Q: What does DFT-r2SCAN give for the (11-20) surface of YScCSe [R3m] (3.6 Å film)?
A: The γ_surf is 1.1 J m⁻².

Task: estimate the DFT (LDA) result for the orthorhombic CaTiO3 (001) surface (10.7 Å thick film) (remark: doubtful: it includes the strain energy of another functional's geometry).
Answer: γ_surf 1.3 J m⁻²

Q: What does DFT-PBEsol give for the MgYAu4Zn2 (11-20) surface [No. 166] (6.7 Å thick film)?
A: The γ_surf is 1.1 J m⁻².

Task: estimate the DFT (LDA) result for the (111) surface of Ti3In [Pm-3m] (11.9 Å film) (remark: doubtful: it includes the strain energy of another functional's geometry).
Answer: γ_surf 1.9 J m⁻²

Q: What does DFT-PBEsol give for the InScO3 (11-20) surface [No. 194] (5.1 Å thick film)?
A: The γ_surf is 1.3 J m⁻².

Task: estimate the DFT (LDA) result for the KBaSb (110) surface [No. 216] (11.5 Å thick film) (remark: doubtful: it includes the strain energy of another functional's geometry).
Answer: γ_surf 0.4 J m⁻²

Q: What does DFT-PBEsol give for the ordered ZrIn0.5Al0.5 (100) surface [No. 119] (6.2 Å thick film)?
A: The γ_surf is 1.7 J m⁻².

Q: What does r2SCAN+rVV10 give for the NiZn2Al6 (10-10) surface [No. 189] (6.0 Å thick film)?
A: The γ_surf is 1.1 J m⁻².